DFT results

formula, symmetry, case, functional, remark, result
ScB5N6, P3m1, on the lattice of AlB5N6, r2SCAN+D3(BJ), doubtful, density of states within about 0.4 eV of the Fermi level 0.099 states/eV per atom
Ag6TeSe5, #156, -1.5% uniaxial strain along [0001], PBEsol, -, "density of states within about 0.4 eV of the Fermi level 0.340 states/eV per atom; energy relative to the unstrained cell 1.223 meV/atom; uniaxial stress, positive in tension -1.021 GPa"
cubic CoSe2, Pa-3, -, PBE, -, density of states within about 0.4 eV of the Fermi level 0.749 states/eV per atom
BiLa2Sb3, #39, -2% biaxial strain in the (001) plane, PBEsol, doubtful, density of states within about 0.4 eV of the Fermi level 0.433 states/eV per atom; energy relative to the unstrained cell 8.892 meV/atom